With r2SCAN+U, we obtain for Rb2NaCuF6 (space group Fm-3m) a maximum local magnetic moment of 1.23 Bohr magnetons, a μ0M of 0.00 T and a lowest energy among non-FM spin configurations, referenced to FM of -2 meV per magnetic atom.